{"compound": "ZrSiO4", "space_group": "I41/amd", "system": "Y on Zr's site next to Y on Zr's site, in its lowest form at each charge", "method": "HSEsol", "remark": "not checked against measurements", "relaxation volume at charge -1, Fermi level at the top of the valence band [Å^3]": 16.7, "relaxation volume in charge state -1 with the Fermi level at the conduction band minimum [Å^3]": 12.6}
{"compound": "ZnTe", "space_group": "F-43m", "system": "vacancy of Zn, in its lowest form at each charge", "method": "HSE06", "remark": "not checked against measurements", "relaxation volume at charge -1, Fermi level at the top of the valence band [Å^3]": -16.1, "relaxation volume in charge state -1 with the Fermi level at the conduction band minimum [Å^3]": -33.6, "change in formation energy per unit tensile biaxial strain in the (001) plane for charge state -1 with the Fermi level at the valence band maximum [meV/%]": 44, "rate of change of the formation energy with uniaxial-stress tensile strain along [110], q = -1, Fermi energy at the valence band edge, lowest value over orientations [meV/%]": 5, "formation energy change per unit tensile strain under [110] uniaxial stress, highest value over orientations, q = -1, EF at the valence band maximum [meV/%]": 38}